DFT results

r²SCAN run on Mg3SbAs (Cmme) finished: average distance from Sb to its 6 nearest neighbors = 2.850 angstrom
PBE+D3(BJ) run on Bi2SbAsSe3Te3 (Pm, No. 6) finished: average distance from Sb to its 6 nearest neighbors = 2.937 angstrom, average distance from As to its 6 nearest neighbors = 2.921 angstrom
GGA-PBE run on TaNa4Sb3O12 (P-1, No. 2) finished: average distance from Sb to its 6 nearest neighbors = 2.009 angstrom
GGA-PBEsol run on TaSb3O8F4 (Fmmm, No. 69) finished: average distance from Sb to its 6 nearest neighbors = 1.950 angstrom
GGA-PBE run on Bi5SbAs6 (Cm, No. 8) finished: average distance from Sb to its 6 nearest neighbors = 3.145 angstrom, average distance from Bi to its 6 nearest neighbors = 3.193 angstrom
GGA-PBE run on GeScSbSe2Te2 (F222) finished: average distance from Sb to its 6 nearest neighbors = 2.944 angstrom
GGA-PBEsol run on NbTaK3SbO9 (Amm2, No. 38) finished: average distance from Sb to its 6 nearest neighbors = 1.995 angstrom
GGA-PBE run on BiNa2SbSe4 (Imma, No. 74) finished: average distance from Sb to its 6 nearest neighbors = 2.922 angstrom